First-principles data

a collision-limit estimate on PBE0-D3(BJ) with Lindemann falloff predicts that the gas-phase reaction SiH(CH3)3 → SiH(CH3)2 + CH3 (remark: not checked against measurements) has a log10 of an upper bound on the rate constant in s⁻¹ (300 °C, in 100 Pa of N2) of -14.6.
a collision-limit estimate on ωB97M(2)//PBE0-D3(BJ) with Lindemann falloff predicts that the gas-phase reaction MoCp2Cl2 → MoCp2Cl + Cl (remark: not checked against measurements) has a log10 of an upper bound on the rate constant in s⁻¹ (300 °C, in 100 Pa of N2) of -9.3.